Computed values

formula, symmetry, case, method, remark, hole mass (harmonic mean over directions) [m_e]
TiZrBa2O6, P4/mmm, -3% (110) biaxial strain, PBE, doubtful, 1.287